Calculated properties

When ordered Mg₀.₂₅Hg₀.₅Zn₀.₂₅Te (space group Pmm2, #25) (uniaxially strained by -1% along [001]) is calculated with HSE06, the theoretical E_g (direct) is 1.144 eV, the directionally averaged hole effective mass (harmonic mean) is 0.192 m0, the strain energy per atom is 0.300 meV per atom and the σ_uniaxial (tensile > 0) is -0.273 GPa. We ran rSCAN on NaGeSb (space group P6₃mc, #186) and found that its theoretical E_g (direct) is 0.673 eV. When CaNbVO₆ (space group Cm, #8) (shear strain of +4.5% between the [010] and [100] directions) is calculated with HSE06, the theoretical E_g (direct) is 4.057 eV and the median of the energy distribution of optical transitions is 8.124 eV. We ran DD-r²SCANH on ramsdellite titania (uniaxially strained by +1.5% along [010]) and found that its theoretical E_g (direct) is 4.569 eV. In experiments on unstrained TiO2 (anatase, I41/amd), the smallest direct gap is 3.5 eV. When ordered In₀.₁₂₅Ga₀.₃₇₅Al₀.₅As (space group C2, #5) (at 4.5 GPa) is calculated with r²SCANh, the theoretical E_g (direct) is 1.885 eV. When ordered AlP₀.₅As₀.₅ (space group R3m, #160) ((101̄0) biaxial strain, ε_∥ = -2.4%, ε_⊥ = 0) is calculated with evGW0@r²SCAN, the theoretical E_g (direct) is 2.998 eV. When Pb₄SnS₄Te (space group R3m, #160) is calculated with rVV10, the theoretical E_g (direct) is 0.177 eV. We ran HISS on C₂₆H₁₇F₂NO₄ (space group P1̄, #2) and found that its theoretical E_g (direct) is 4.109 eV.